Crystal & System & Method & Remark & Result \\
\hline
ordered In$_{0.5}$Ga$_{0.5}$As & primary knock-on arsenic atom, CuAu-ordered zinc-blende lattice, knock-on atom bonded to 2 Ga and 2 In, 144-atom simulation cell at 0 K, recoil roughly 3° off [1$\bar{1}$1], 5° off the nearest bond, line of flight missing the Ga atom 2.5 Å ahead by 0.2 Å & r2SCAN molecular dynamics & not checked against measurements & stored energy of the relaxed damage for a recoil energy of 9.95 eV 4.65 eV \\
amorphous indium gallium zinc oxide with an atomic ratio of In:Ga:Zn = 4:1:1 & O atom (bonded to 3 In at 2.03 to 2.13 Å) (the higher in coupling of 2 such), quenched sample no. 7, free of defects & HSE06 on r2SCAN geometries & such values missed their lab check; a learned potential made the glass & ¹⁷O quadrupole coupling C_Q (eQV_zz/h) 6.17 MHz \\
amorphous In-Zn oxide (In:Zn = 2:1) & O atom (bonded to 4 In at 2.15 to 2.22 Å), defect-free, quenched sample 7 & HSE06 on r2SCAN geometries & such values missed their lab check; a learned potential made the glass; the sign means little, as η is near 1 & ¹⁷O quadrupole coupling C_Q (eQV_zz/h) -1.30 MHz \\
cubic diamond (C) & aluminum–tin defect pair (Al$_{\mathrm{C}}$–Sn$_{\mathrm{C}}$), energetically preferred configuration in each charge state & r²SCAN & - & (0/+1) defect level above the top of the valence band 2.64 eV; pressure coefficient of the energy separation from the VBM up to the (+1/0) level 10 meV/GPa; d[E$_C$ − ε(+1/0)]/dP -5 meV/GPa \\
the aqueous cleavage of the Ge-N bond of GeF3-NHGe(OH)3 (a cluster model of the oxidised surface of a nitride of Ge) by HF with H3O⁺ & 3 further explicit waters, etchant at 1 mol/L, its parts already together, associative path & ωB97M-V/C-PCM//B3LYP-D4 & this method missed its lab check & G$_{rel}$ of the product complex (25 °C, reference: infinitely separated reactants) -55.9 kJ mol⁻¹ \\
pristine TiN(100) & C atom (bonded to 2 H, N and C) of intact adsorbed HNEtMe, adsorbed at a surface density of 0.86 × 10¹⁴ per cm² & r2SCAN ΔSCF on r2SCAN+rVV10 geometries & not checked against measurements; the hole is probably overscreened in this small cell & core-level C 1s binding-energy shift (relative to C bonded to 2 H, N and C in gaseous HNEtMe, after adding the adsorbate-free surface's work function) -1.28 eV; final-state (screening) part of the C 1s shift (relative to C bonded to 2 H, N and C in gaseous HNEtMe, after adding the adsorbate-free surface's work function) -2.15 eV \\
clean (110) surface of tungsten & C atom (in C8H24N4Ta; bonded to 3 H and N; one of 8 alike) of the adsorbed product of the step Ta(NMe2)5 → Ta(NMe2)4* + NMe2*, adsorbed at a surface density of 0.88 × 10¹⁴ per cm² & r2SCAN ΔSCF on r2SCAN+rVV10 geometries & not checked against measurements; the product may have lower forms & C 1s binding energy plus the adsorbate-free surface's work function, minus the 1s binding energy of C bonded to 3 H and N in gas-phase Ta(NMe2)5 -0.01 eV; initial-state part of the C 1s shift (relative to C bonded to 3 H and N in gaseous Ta(NMe2)5, after adding the adsorbate-free surface's work function) 2.39 eV; final-state (screening) part of the C 1s shift (relative to C bonded to 3 H and N in gaseous Ta(NMe2)5, after adding the adsorbate-free surface's work function) -2.40 eV \\
a Si vacancy near the interface of nitrided SiO2 on Si(110) & 2.7 Å into the Si from interface 1, at a site bonded to 4 Si & HSE & one site in one model; its rebonding leaves an atom further out short of a bond & total spin moment in charge state +2 0.00 μB; closest Si–Si distance across the vacancy at charge +2 2.37 Å \\
hydroxylated m-HfO$_2$($\bar{1}$11) (2.3 terminal OH, 2.3 bridging OH and 2.3 H$_2$O nm⁻²) & reaction O-H* + AlCl3 → O-AlCl2* + HCl (first ligand exchange), calculated in a cell of 1.31 square nanometers & transition-state theory on HSE06-D3(BJ)//r2SCAN+rVV10 & r2SCAN+rVV10 missed its lab check on barriers; other bonds change too; the products lie above the transition state & log10 of the first-order rate constant in s⁻¹ for barrier crossing from the adsorbed state at 100 °C 3.7; log10 of the first-order rate constant in s⁻¹ for barrier crossing from the adsorbed state at 200 °C 5.6; log10 of the first-order rate constant in s⁻¹ for barrier crossing from the adsorbed state at 300 °C 6.9; log10 of the first-order rate constant in s⁻¹ for barrier crossing from the adsorbed state at 400 °C 7.8 \\
S-site-doped 2H-MoS$_2$ (P63/mmc) with an atomic ratio N/(S + N) of 1.56% (5.8×10²⁰ cm⁻³) & layered bulk, neutral dopants in a periodic supercell, undoped r2SCAN+rVV10 lattice parameters, without SOC & LAK on r2SCAN+rVV10 geometries & not checked against measurements & E(lowest split CBM level, doped) − E$_{CBM}$(undoped) 0.025 eV; spectral weight of the lowest level of the split conduction band edge 68 %; ΔE$_C$ on doping, 2nd-lowest sublevel of the split edge 0.088 eV; CB-edge spectral weight in the 2nd-lowest split level 27 % \\
gas-phase ligand exchange Pt(CH3)3Cp + GeH4 → PtH(CH3)2Cp + GeH3CH3 & - & transition-state theory with Eckart tunneling on PBE0-D3(BJ)//ωB97X-D3(BJ) & not checked against measurements; part of the path wasn't followed, so the barrier may be higher & log10(k$_∞$/cm³ molecule⁻¹ s⁻¹) at 100 °C -34.0; log10(k$_∞$/cm³ molecule⁻¹ s⁻¹) at 200 °C -29.8; log10(k$_∞$/cm³ molecule⁻¹ s⁻¹) at 300 °C -27.0; log10(k$_∞$/cm³ molecule⁻¹ s⁻¹) at 400 °C -25.0 \\
an O vacancy near the interface of SiO2 on the polar faces of 4H-SiC & 3.1 Å into the amorphous SiO2 from interface 1, the Si face, (0001), of 4H-SiC against SiO2, total charge 0, reaction: Si-Si + NH3 → Si-NH2 + H-Si & RPBE & one path at one site in one model; the bonds that change differ from those named; an end point may not be fully relaxed; the reactants have a lower arrangement; not checked against measurements & forward reaction barrier 1.16 eV \\